cubic RuCoZnGe in F-43m, (110) surface plane, 4.1 Å thick film
functional: DFT (PBEsol)
density of states within about 0.2 eV of the Fermi energy: 1.744 states/eV per atom

monoclinic MoReS4 in Cm
functional: vdW-DF-cx
density of states within about 0.2 eV of the Fermi energy: 0.439 states/eV per atom